Simulation summary

* cubic Gd4PdGa12 [No. 229], tin incorporated on the gallium sublattice (9-fold site), 1/24 substitution: BEEF-vdW (remark: doubtful: it includes the strain energy of another functional's geometry) substitution energy 0.29 eV
* cubic Ti4Ni2O [No. 227], fluorine incorporated on the oxygen sublattice, 1/4 substitution: HSE06 substitution energy 2.13 eV
* tetragonal ZrPd5Zn4 [No. 123], aluminum incorporated on the zinc sublattice (site 2 of 2), 1/16 substitution: PBEsol substitution energy -0.72 eV
* Sr2CuO3 [Immm], Ag substituting for Sr, 1 in 10: rev-vdW-DF2 (remark: doubtful: it includes the strain energy of another functional's geometry) substitution energy 5.58 eV
* wurtzite-stannite CZGS, selenium incorporated on the sulfur sublattice (site 2 of 3), 1/16 substitution: r²SCAN+D3(BJ) substitution energy 0.51 eV
* tetragonal Ba2Au2Al6Si3 [No. 107], cadmium incorporated on the aluminum sublattice (next to 1 Al and 4 Au), 1/12 substitution: SevenNet-l3i5 (machine-learned potential) substitution energy 0.52 eV
* CaYNi2As2 [P63/mmc], Zn substituting for Ni, 1 in 12: MACE-MPA-0 (machine-learned potential) substitution energy 0.40 eV
* tetragonal Au9CuIn2 [No. 123], cobalt incorporated on the gold sublattice (site 4 of 4), 1/18 substitution: SOGGA11 (remark: doubtful: it includes the strain energy of another functional's geometry) substitution energy 0.54 eV
* monoclinic Hf4NbC2N3 [No. 8], hydrogen incorporated on the carbon sublattice (site 1 of 2), 1/6 substitution: r2SCAN substitution energy 1.87 eV
* trigonal Pt3Au2 [No. 164], cadmium incorporated on the gold sublattice, 1/14 substitution: r2SCAN substitution energy -1.14 eV
* orthorhombic La3BiO7 [No. 63], barium incorporated on the lanthanum sublattice (7-fold site), 1/12 substitution: r2SCAN (remark: doubtful: two programs disagree under PBEsol) substitution energy 4.57 eV
* B2 TiRu [No. 221], niobium incorporated on the titanium sublattice, 1/16 substitution: optPBE-vdW (remark: doubtful: it includes the strain energy of another functional's geometry) substitution energy 0.95 eV
* stannite Cu2HgGeS4 [No. 121], palladium incorporated on the copper sublattice, 1/8 substitution: PBEsol substitution energy 0.86 eV
* tetragonal InGaAl2Sb4 [No. 82], lead incorporated on the indium sublattice, 1/5 substitution: BEEF-vdW (remark: doubtful: it includes the strain energy of another functional's geometry) substitution energy 0.87 eV
* tetragonal IrNi2Zn4 [No. 139], manganese incorporated on the iridium sublattice, 1/4 substitution: PET-OMat-S (machine-learned potential) substitution energy 1.29 eV
* NbMoS2Se2, tellurium incorporated on the sulfur sublattice (next to 1 Mo and 2 Nb) in a sheet, 1/12 substitution: PET-OMAD-S (machine-learned potential) substitution energy 1.00 eV